compound	case	functional	result
one silicon atom replacing a host atom 5.2 Å beneath the (100) face of ferromagnetic nickel	-	rev-vdW-DF2	vertical position of Si above the clean surface's outermost atoms -5.20 Å; displacement Δr of Si from its nominal lattice site 0.00 Å; shortest Si–Ni distance 2.45 Å; net charge on silicon (Bader partitioning) 0.48 e; magnetic moment change of the slab -2.7 Bohr magnetons; maximal displacement magnitude among host atoms 0.01 Å
atomic silicon on Pt(111)	2.1 Si atoms per nm², energetically preferred site	rev-vdW-DF2	vertical position of Si above the clean surface's outermost atoms 1.75 Å; shortest Si–Pt distance 2.34 Å; net charge on silicon (Bader partitioning) 1.09 e